DFT results

Task: estimate the r2SCAN meta-GGA result for H_i near the a-HfO2/a-In3GaZn2O8 interface (0.1 Å deep in the amorphous HfO2 measured from interface #2, number of bonds: 1 to O for charge +1 e, 1 to Hf and 1 to In for charge -1 e) (remark: one site in one model; a metastable level in HSE06; its depth differs with its charge; the same calculation in HSE06 missed its lab check).
Answer: transition level above valence band of amorphous In3GaZn2O8 (0/-1) 0.52 eV

Q: What does r2SCAN meta-GGA give for an O vacancy near the interface of amorphous Al2O3 on amorphous In3GaZn2O8 (0.6 Å into the amorphous In3GaZn2O8 from interface 2) (remark: one site in one model; one charge is only metastable; the glass itself may hold the carrier; a lower structure may be missing; the same calculation in HSE06 missed its lab check)?
A: The transition level above valence band of amorphous In3GaZn2O8 (+2/+1) is 1.79 eV and the transition level above valence band of amorphous In3GaZn2O8 (+2/0) is 1.60 eV.